Calculated properties

[PBEsol] tetragonal SrAl₂Te₄ (space group P4/nbm) (remark: without LO-TO splitting): highest zone-center phonon frequency = 362 cm-1
[rVV10] Ni5AsTe2 (space group I4/mmm) (remark: without LO-TO splitting): highest zone-center phonon frequency = 262 cm-1
[PET-OMat-S (machine-learned potential)] rhombohedral Ag₂CuAl₂ (space group R-3m) (remark: without LO-TO splitting): highest zone-center phonon frequency = 274 cm-1
[PBEsol] orthorhombic SrSn₅ (space group Immm) (remark: without LO-TO splitting): highest zone-center phonon frequency = 136 cm-1
[PBEsol] WCo8 (space group I4/mmm) (remark: without LO-TO splitting): highest zone-center phonon frequency = 292 cm-1
[PBEsol] tetragonal Ta₂MoO₆ (space group P4₂/mnm) (remark: without LO-TO splitting): highest zone-center phonon frequency = 794 cm-1
[PBEsol] MgCdZn2Te4 (space group R3m) (remark: without LO-TO splitting): highest zone-center phonon frequency = 274 cm-1
[PET-OMat-S (machine-learned potential)] tetragonal Mn₃FeNi₂ (space group P4/mmm) (remark: without LO-TO splitting): highest zone-center phonon frequency = 265 cm-1